DFT results

tetragonal Cr1 V4 W4 (No. 139) was studied in r2SCAN, where its reflectivity (450 nm) equals 57 %, its reflectivity (550 nm) equals 57 %, its reflectivity (633 nm) equals 58 % and its reflectivity (650 nm) equals 59 %.
Within r2SCAN, SrNiPdAs2 (P4/nmm) is found to have a reflectivity (450 nm) of 31 %, a reflectivity (550 nm) of 45 %, a reflectivity (633 nm) of 54 % and a reflectivity (650 nm) of 56 %.
Within r2SCAN, tetragonal Ru1 Zn3 Zr4 (No. 123) is found to have a reflectivity (450 nm) of 50 %, a reflectivity (550 nm) of 57 %, a reflectivity (633 nm) of 57 % and a reflectivity (650 nm) of 58 %.
Within r2SCAN, ZnInGa4 (C2/m) is found to have a reflectivity (450 nm) of 85 %, a reflectivity (550 nm) of 84 %, a reflectivity (633 nm) of 84 % and a reflectivity (650 nm) of 85 %.
ScHf2Ir9 (P4/mmm) was studied in r2SCAN, where its reflectivity (450 nm) equals 41 %, its reflectivity (550 nm) equals 53 %, its reflectivity (633 nm) equals 58 % and its reflectivity (650 nm) equals 57 %.
Y3Ni4Sn4 (Immm) was studied in r2SCAN, where its reflectivity (450 nm) equals 37 %, its reflectivity (550 nm) equals 39 %, its reflectivity (633 nm) equals 52 % and its reflectivity (650 nm) equals 52 %.
Within r2SCAN, Hf2GeSb3 (P-4m2) is found to have a reflectivity (450 nm) of 52 %, a reflectivity (550 nm) of 54 %, a reflectivity (633 nm) of 52 % and a reflectivity (650 nm) of 51 %.
Within r2SCAN, rhombohedral Co2 Ga4 Mn1 Ni1 (No. 166) is found to have a reflectivity (450 nm) of 44 %, a reflectivity (550 nm) of 45 %, a reflectivity (633 nm) of 47 % and a reflectivity (650 nm) of 48 %.
Within r2SCAN, monoclinic Ba2 Mg5 Zn4 (No. 12) is found to have a reflectivity (450 nm) of 62 %, a reflectivity (550 nm) of 66 %, a reflectivity (633 nm) of 67 % and a reflectivity (650 nm) of 68 %.
tetragonal C1 In1 Ir1 La2 (No. 123) was studied in r2SCAN, where its reflectivity (450 nm) equals 45 %, its reflectivity (550 nm) equals 54 %, its reflectivity (633 nm) equals 61 % and its reflectivity (650 nm) equals 61 %.
Within r2SCAN, rhombohedral Rh4 Sc2 Y1 Zn1 (No. 166) is found to have a reflectivity (450 nm) of 41 %, a reflectivity (550 nm) of 45 %, a reflectivity (633 nm) of 52 % and a reflectivity (650 nm) of 53 %.
Within r2SCAN, tetragonal Au1 Pt6 W1 (No. 123) is found to have a reflectivity (450 nm) of 68 %, a reflectivity (550 nm) of 70 %, a reflectivity (633 nm) of 70 % and a reflectivity (650 nm) of 71 %.
Within r2SCAN, MgRh2P2 (I4/mmm) is found to have a reflectivity (450 nm) of 43 %, a reflectivity (550 nm) of 51 %, a reflectivity (633 nm) of 47 % and a reflectivity (650 nm) of 46 %.
Within r2SCAN, trigonal Bi1 Pd1 Se1 (No. 156) is found to have a reflectivity (450 nm) of 63 %, a reflectivity (550 nm) of 70 %, a reflectivity (633 nm) of 65 % and a reflectivity (650 nm) of 64 %.
Th2Ag (I4/mcm) was studied in r2SCAN, where its reflectivity (450 nm) equals 75 %, its reflectivity (550 nm) equals 75 %, its reflectivity (633 nm) equals 74 % and its reflectivity (650 nm) equals 74 %.
trigonal Co2 Ir2 Ru1 (No. 164) was studied in r2SCAN, where its reflectivity (450 nm) equals 72 %, its reflectivity (550 nm) equals 73 %, its reflectivity (633 nm) equals 74 % and its reflectivity (650 nm) equals 74 %.
Within r2SCAN, YMgNi2In4 (Amm2) is found to have a reflectivity (450 nm) of 55 %, a reflectivity (550 nm) of 55 %, a reflectivity (633 nm) of 53 % and a reflectivity (650 nm) of 53 %.
Hf3Mn3Ge2Si (P-62m) was studied in r2SCAN, where its reflectivity (450 nm) equals 43 %, its reflectivity (550 nm) equals 52 %, its reflectivity (633 nm) equals 52 % and its reflectivity (650 nm) equals 54 %.
Within r2SCAN, MgRh2As (P4/mmm) is found to have a reflectivity (450 nm) of 61 %, a reflectivity (550 nm) of 55 %, a reflectivity (633 nm) of 52 % and a reflectivity (650 nm) of 51 %.
tetragonal Nb2 Pt9 Zn1 (No. 123) was studied in r2SCAN, where its reflectivity (450 nm) equals 62 %, its reflectivity (550 nm) equals 60 %, its reflectivity (633 nm) equals 59 % and its reflectivity (650 nm) equals 59 %.
trigonal As1 Ca1 O6 Pd1 (No. 149) was studied in r2SCAN, where its reflectivity (450 nm) equals 23 %, its reflectivity (550 nm) equals 17 %, its reflectivity (633 nm) equals 14 % and its reflectivity (650 nm) equals 13 %.
LaScB12 (P4/mmm) was studied in r2SCAN, where its reflectivity (450 nm) equals 34 %, its reflectivity (550 nm) equals 25 %, its reflectivity (633 nm) equals 15 % and its reflectivity (650 nm) equals 14 %.
Within r2SCAN+rVV10, orthorhombic Bi1 Ga1 Sr1 (No. 62) is found to have a reflectivity (450 nm) of 51 %, a reflectivity (550 nm) of 49 %, a reflectivity (633 nm) of 47 % and a reflectivity (650 nm) of 46 %.
rhombohedral Al7 Au3 Dy1 (No. 167) was studied in r2SCAN, where its reflectivity (450 nm) equals 58 %, its reflectivity (550 nm) equals 58 %, its reflectivity (633 nm) equals 59 % and its reflectivity (650 nm) equals 58 %.